LaScSb2 (R-3m) / r²SCAN+rVV10 / resistivity times mean free path along worst axis 75.5 ×10⁻¹⁶ Ω m²
triclinic Na₃UCl₇ (P1, #1) / r²SCAN+U / nearest neighbours (U–Cl) 2.64 Å / nearest neighbours (Na–Cl) 2.73 Å
LaPaPt2Ge2 (P-3m1) / r²SCAN / wavelength (dip in reflectance) 580 nm / reflectance (dip in reflectance) 41 %
Li<sub>2</sub>ThP<sub>2</sub> (P-3m1) / r²SCAN / hole mass (in the ab plane) 0.76 m_e / hole mass (along c) 1.2 m_e